| Compound | Symmetry | Functional | Result |
|---|---|---|---|
| ordered Zr0.75Ti0.25Se2 | Cm, #8 | HSE06 hybrid DFT | mh* (harmonic average over directions) 0.323 m_0 |
| PdK2ClBr3 | Amm2, #38 | DFT-LDA | volume per atom 29.1 Å^3/atom |